Calculated properties

[ωB97X-D3(BJ)] gaseous WSF3, name: trifluorosulfidotungsten: largest ∠F–W–S = 125 degrees